First-principles data

formula, space group, case, method, remark, result, measured
MoW3Te8, P-6m2, -, GGA-PBEsol, doubtful, hole mass (harmonic mean over directions) 1.414 m_e, -
beta-Mo2ZrO8, -, -, GGA-PBE, -, hole mass (harmonic mean over directions) 1.945 m_e, -
SnTiSr2O6, Amm2, keeping the Ba2TiSnO6 lattice, LDA+U, doubtful, hole mass (harmonic mean over directions) 1.140 m_e, -
AlGaP2, R3m, -, GLLB-SC, -, hole mass (harmonic mean over directions) 0.345 m_e, -
GeBi2Te4, -, "2D sheet, uniaxially strained by +2% along a shortest lattice vector", r²SCAN, -, "hole mass (harmonic mean over directions) 0.528 m_e; energy relative to the unstrained cell 2.088 meV/atom; uniaxial stress, positive in tension 1.508 N/m", -
RbVCl3, P63/mmc, -, GGA-PBE, doubtful, hole mass (harmonic mean over directions) 2.407 m_e, -
calcite-type LuBO3, -, (0001)-plane biaxial strain: -2%, r2SCAN+D3(BJ), -, hole mass (harmonic mean over directions) 1.310 m_e, -
huntite-type Fe3LaB4O12, -, (0001)-plane biaxial strain: +0.75%, GGA-PBEsol, not the ground state; doubtful, hole mass (harmonic mean over directions) 2.784 m_e, -
ZnCdTe2, R3m, -, GLLB-SC, -, hole mass (harmonic mean over directions) 0.193 m_e, -
Mg3ZnTe4, P-43m, -1% biaxial strain in the (111) plane, GGA-PBE, -, "hole mass (harmonic mean over directions) 0.350 m_e; energy relative to the unstrained cell 1.445 meV/atom; mean in-plane stress, positive in tension -0.689 GPa", -
PdNa2C2, P-3m1, under 5 GPa, rSCAN, -, hole mass (harmonic mean over directions) 1.595 m_e, -
GaInO3, Cm, -, GLLB-SC, doubtful, hole mass (harmonic mean over directions) 3.331 m_e, -
cubic perovskite YAlO3, Pm-3m, -, revTPSS, -, hole mass (harmonic mean over directions) 0.733 m_e, -
BiAgF4, R-3m, -, PBE+D3, doubtful, hole mass (harmonic mean over directions) 4.000 m_e, -
TiO2, P3221, [1-100] axis strained uniaxially by +0.8%, GFN1-xTB (tight binding), doubtful, hole mass (harmonic mean over directions) 2.648 m_e, "unstrained TiO2 (anatase, I41/amd): hole mass 0.8 m_e (298 K)"
WSSe, P-6m2, -1% biaxial strain in the (0001) plane, SCAN, doubtful, hole mass (harmonic mean over directions) 0.736 m_e, -
GaInPAs, P-4m2, (001)-plane biaxial strain: -0.75%, GGA-PBEsol, -, "hole mass (harmonic mean over directions) 0.078 m_e; energy relative to the unstrained cell 0.895 meV/atom; mean in-plane stress, positive in tension -0.769 GPa", -
In2SeS, P3m1, under 4.5 GPa, rev-vdW-DF2, -, hole mass (harmonic mean over directions) 0.280 m_e, -
MoWO6, P21, [010] axis strained uniaxially by -0.75%, GGA-PBE, -, hole mass (harmonic mean over directions) 1.694 m_e, -
Ge4N4OS, Cm, (001)-plane biaxial strain: -1%, DFT-LDA, -, "hole mass (harmonic mean over directions) 2.224 m_e; energy relative to the unstrained cell 2.039 meV/atom; mean in-plane stress, positive in tension -2.067 GPa", -
GaScYN3, P3m1, -, GGA-PBE, -, hole mass (harmonic mean over directions) 0.627 m_e, -
PbSnBr4, P2/m, shear strain of +3.6% between the [010] and [001] directions, SCAN, -, hole mass (harmonic mean over directions) 0.961 m_e, -
SnCs4GeBr12, R-3m, shear strain of +1.12% between the [1-100] and [0001] directions, GGA-PBEsol, doubtful, hole mass (harmonic mean over directions) 1.235 m_e, -
AlNbO4, P21/c, at 6 GPa, PW91, -, hole mass (harmonic mean over directions) 1.588 m_e, -